PBE+D3 gives neutral interstitial S (S_i) in Sb6SSe2Te6 (Cm) (30-atom supercell) a computed widest gap in the density of states around E_F of 0.376 eV and a computed HOMO-LUMO gap of 0.376 eV. DFT (r2SCAN) gives the MgCoO2(1 0 0) surface (Pmn21) (d_slab = 9.8 Å) (remark: not the ground state; doubtful: it includes the strain energy of another functional's geometry) a surface energy γ of 1.3 J/m^2. DFT-PBE gives a neutral O-site vacancy (V_O) in rutile ruthenium dioxide (24-atom supercell) a near-Fermi-level density of states (DOS, window half-width ≈ 0.4 eV) of 0.688 states/eV per atom. PW91 gives a (110) thin film of tantalum carbide (~8 Å thick) a work function Φ of 4.2 eV. vdW-DF-cx gives the NaZnAs(1 0 0) surface (P4/nmm) (d_slab = 10.3 Å) (remark: doubtful: it includes the strain energy of another functional's geometry) a surface energy γ of 0.8 J/m^2. DFT (r2SCAN) predicts that CuPt-ordered In0.5Ga0.5As (R3m) has a formation enthalpy of -0.4 eV per atom. DFT-PBEsol predicts that the TaNbO5(1 0 0) surface (Pmn21) (d_slab = 7.7 Å) has a surface energy γ of 0.7 J/m^2. RPBE+D3 gives the lithium zinc nitride(1 1 0) surface (F-43m) (d_slab = 7.0 Å) (remark: doubtful: it includes the strain energy of another functional's geometry) a surface energy γ of 1.4 J/m^2.